{"formula": "melt-quenched amorphous InGaZnO4 (quench rate 3 K/ps)", "case": "O atom (of a hydroxyl; neighbours Ga at 1.94 Å (which has 4 O), In at 2.29 Å (5 O), In at 2.59 Å (6 O); H at 0.976 Å; 0.98 Å from the defect) at an O vacancy holding two H (charge +2; as one H on metal and a hydroxyl; the missing O was bonded to 2 In, 1 Ga and 1 Zn; nearest metals Ga at 1.9 Å, Zn at 2.1 Å, In at 2.3 Å, In at 2.5 Å and Zn at 3.3 Å)", "xc": "r2SCAN meta-GGA", "remark": "not checked against measurements; a learned potential made the glass; without the cell's charged background, about 0.2 eV higher per unit of positive charge; with the core hole its sign may differ", "O 1s XPS binding energy shift (initial-state approximation) referenced to the mean of all O sites in the defect-free film [eV]": 1.29, "O 1s binding energy shift without final-state effects, relative to the same atom in the absence of the defect [eV]": 1.45}